First-principles data

half-Heusler LiCdP; HSE06, on r²SCAN+rVV10's cells; HSE06 band gap change under 1% in-plane tensile strain: -103 meV
cubic Li1 P1 Zn1 (F-43m); HSE06, on r²SCAN+rVV10's cells; HSE06 band gap change under 1% in-plane tensile strain: -96 meV